PBEsol run on α-cristobalite SiO2(101) slab bearing 4.9 single silanols (≡Si-OH) per square nanometer of surface, band of the scissor of OH2 bonded to Mg (one mode per cell) at the reacting site before the step Mg-O-H* + Hf(NMe2)4 → Mg-O-Hf(NMe2)3* + HNMe2 (earlier: MgCp2 binds at O-H and loses Cp as CpH, then H2O replaces the grafted group's Cp with OH, releasing CpH), simulation cell of 1.6 nm² (remark: not checked against measurements; other bonds also changed, which the equation doesn't show; rough, from few k-points) finished: infrared band strength per cell, summed over the two in-plane axes = 51 km/mol